Computed values

Calculations on CaCu2In (Pnma) with DFT (r2SCAN) yield a hyperbolic spectral bandwidth Δ(ħω) of 0.00 eV and an average interband dielectric loss factor ε″ over the 800–2500 nm band of 46.
With DFT (r2SCAN), we obtain for Sc4S3 (Cmmm) a hyperbolic spectral bandwidth Δ(ħω) of 0.00 eV and an average interband dielectric loss factor ε″ over the 800–2500 nm band of 32.
Calculations on PtAu2Sn2Ge2 (C2/m, #12) with DFT (r2SCAN) yield a hyperbolic spectral bandwidth Δ(ħω) of 0.00 eV and an average interband dielectric loss factor ε″ over the 800–2500 nm band of 46.
Calculations on Ca2IrBiN (P4/mmm, #123) with DFT (r2SCAN) yield a hyperbolic spectral bandwidth Δ(ħω) of 0.00 eV and an average interband dielectric loss factor ε″ over the 800–2500 nm band of 18.
With DFT (r2SCAN), we obtain for CaMg2Pd4Sn (R-3m) a hyperbolic spectral bandwidth Δ(ħω) of 0.00 eV and an average interband dielectric loss factor ε″ over the 800–2500 nm band of 27.
Calculations on CaIrAl5 (P4/mmm, #123) with DFT (r2SCAN) yield a hyperbolic spectral bandwidth Δ(ħω) of 0.00 eV and an average interband dielectric loss factor ε″ over the 800–2500 nm band of 29.
With DFT (r2SCAN), we obtain for NbWMo (P3m1, #156) a hyperbolic spectral bandwidth Δ(ħω) of 0.00 eV and an average interband dielectric loss factor ε″ over the 800–2500 nm band of 34.
Calculations on Sc2MgRh5Si2 (P4/mbm, #127) with DFT (r2SCAN) yield a hyperbolic spectral bandwidth Δ(ħω) of 0.00 eV and an average interband dielectric loss factor ε″ over the 800–2500 nm band of 38.
With DFT (r2SCAN), we obtain for Sc3Ru (Cmcm) a hyperbolic spectral bandwidth Δ(ħω) of 0.00 eV and an average interband dielectric loss factor ε″ over the 800–2500 nm band of 38.
With DFT (r2SCAN), we obtain for Y3Mg3IrCuAl (P-6, #174) a hyperbolic spectral bandwidth Δ(ħω) of 0.00 eV and an average interband dielectric loss factor ε″ over the 800–2500 nm band of 41.
Calculations on Ba4CuAg3 (Pmm2, #25) with DFT (r2SCAN) yield a hyperbolic spectral bandwidth Δ(ħω) of 0.00 eV and an average interband dielectric loss factor ε″ over the 800–2500 nm band of 24.
Calculations on MgZnGa6 (P4/mmm, #123) with DFT (r2SCAN) yield a hyperbolic spectral bandwidth Δ(ħω) of 0.00 eV and an average interband dielectric loss factor ε″ over the 800–2500 nm band of 115.
Calculations on SiTeSe (C2/m) with r2SCAN+rVV10 yield a hyperbolic spectral bandwidth Δ(ħω) of 1.97 eV and an average interband dielectric loss factor ε″ over the 800–2500 nm band of 1.5.
With DFT (r2SCAN), we obtain for HfTaCAs (P-6m2, #187) a hyperbolic spectral bandwidth Δ(ħω) of 0.00 eV and an average interband dielectric loss factor ε″ over the 800–2500 nm band of 40.
With DFT (r2SCAN), we obtain for Sc5Pt4Au (P4/mmm, #123) a hyperbolic spectral bandwidth Δ(ħω) of 0.00 eV and an average interband dielectric loss factor ε″ over the 800–2500 nm band of 13.
Calculations on Th5Sc3 (P4/mmm, #123) with DFT (r2SCAN) yield a hyperbolic spectral bandwidth Δ(ħω) of 0.00 eV and an average interband dielectric loss factor ε″ over the 800–2500 nm band of 78.
With DFT (r2SCAN), we obtain for SrCu4Ga4 (I4/m, #87) a hyperbolic spectral bandwidth Δ(ħω) of 0.00 eV and an average interband dielectric loss factor ε″ over the 800–2500 nm band of 40.
With DFT (r2SCAN), we obtain for Ca2Pd3ZnGe4 (P-4m2, #115) a hyperbolic spectral bandwidth Δ(ħω) of 0.00 eV and an average interband dielectric loss factor ε″ over the 800–2500 nm band of 31.
Calculations on CaZr4Rh5 (P4/mmm) with DFT (r2SCAN) yield a hyperbolic spectral bandwidth Δ(ħω) of 0.00 eV and an average interband dielectric loss factor ε″ over the 800–2500 nm band of 34.
Calculations on La2PdPt3Sn4 (P-4m2) with DFT (r2SCAN) yield a hyperbolic spectral bandwidth Δ(ħω) of 0.00 eV and an average interband dielectric loss factor ε″ over the 800–2500 nm band of 30.
Calculations on Hf3TiAs4 (P3m1, #156) with DFT (r2SCAN) yield a hyperbolic spectral bandwidth Δ(ħω) of 0.00 eV and an average interband dielectric loss factor ε″ over the 800–2500 nm band of 37.
Calculations on MgPd3Al3 (R-3m, #166) with DFT (r2SCAN) yield a hyperbolic spectral bandwidth Δ(ħω) of 0.00 eV and an average interband dielectric loss factor ε″ over the 800–2500 nm band of 16.
Calculations on SnTe2 (I4/mmm, #139) with r2SCAN+rVV10 yield a hyperbolic spectral bandwidth Δ(ħω) of 0.57 eV and an average interband dielectric loss factor ε″ over the 800–2500 nm band of 17.
With DFT (r2SCAN), we obtain for BaYGa2 (P4/mmm, #123) a hyperbolic spectral bandwidth Δ(ħω) of 0.00 eV and an average interband dielectric loss factor ε″ over the 800–2500 nm band of 17.